formula; system; theory; computed E_g (direct) [eV]; measured
wurtzite CdS; -; GW (G0W0@PBEsol); 1.985; band gap = 2.4 eV (greenockite)
Cl3In; 2D form, in the InBr3 lattice; PBE0@PBE; 5.819; -